## Sc2Sb, (101) slab, ~7 Å thick, outermost Sc replaced by Cu
WC results
N(E) within ~0.2 eV of EF: 0.383 states/eV per atom

## Nb6Mo5Pt(001) surface (#71), 20.3 Å slab
HSE12 results
N(E) within ~0.2 eV of EF: 0.440 states/eV per atom

## PdCuAsO (#129)
GGA-PBEsol results
N(E) within ~0.2 eV of EF: 0.521 states/eV per atom
VRH shear modulus G: 15.55 GPa
Young's modulus E in the Hill approximation: 44.27 GPa
C11: 160.8 GPa
C12: 117.7 GPa
C13: 66.25 GPa

## LaRhPtAl2(100) surface (#129), 8.7 Å slab
r²SCAN results
N(E) within ~0.2 eV of EF: 0.658 states/eV per atom

## Ti3MoC4 (I4/mmm), (100) surface, 6.4 Å film
HSE results
N(E) within ~0.2 eV of EF: 0.162 states/eV per atom

## CoSe (#166)
HSE results
N(E) within ~0.2 eV of EF: 0.603 states/eV per atom
mean carrier speed at the Fermi energy: 4.774 10⁵ m/s

## Fe3Ni (#71)
GGA-PBEsol results
remark: doubtful
N(E) within ~0.2 eV of EF: 0.987 states/eV per atom

## Sc2W2C3 (C2/m), (001) surface, 10.3 Å film
HSE12 results
N(E) within ~0.2 eV of EF: 0.452 states/eV per atom

## Cu8Ge(100) surface (#139), 11.4 Å slab
r2SCAN+SOC results
remark: doubtful
N(E) within ~0.2 eV of EF: 0.286 states/eV per atom

## LaZn2In(001) surface (#51), 23.0 Å slab
r²SCAN results
N(E) within ~0.2 eV of EF: 0.416 states/eV per atom

## Au3Cu3Ga(10-10) surface (#176), 12.5 Å slab
vdW-DF-cx results
N(E) within ~0.2 eV of EF: 0.302 states/eV per atom

## RhAuIn4, (101) film, about 7 Å thick ({111} on the underlying cubic axes)
DFT-LDA results
remark: doubtful
N(E) within ~0.2 eV of EF: 0.502 states/eV per atom

## La5AgZn4(110) surface (#123), 7.9 Å slab
HSE12s results
remark: doubtful: the cells may differ in a second way, such as a distortion that only some of them made, so their differences needn't come from the stated change
N(E) within ~0.2 eV of EF: 0.765 states/eV per atom

## MnSnSe4 (P2/m), sheet, 1 layer
r²SCAN results
N(E) within ~0.2 eV of EF: 0.129 states/eV per atom
spin polarisation of the electronic states near the Fermi level: 23.41 %
maximum local spin moment: 3.392 μ_B

## PaO2 (Fm-3m), (311) surface, 8.1 Å film
GGA-PBEsol results
N(E) within ~0.2 eV of EF: 1.423 states/eV per atom

## Ti4CO5 (C2/m), (100) surface, 12.2 Å film
OFR2 results
N(E) within ~0.2 eV of EF: 0.338 states/eV per atom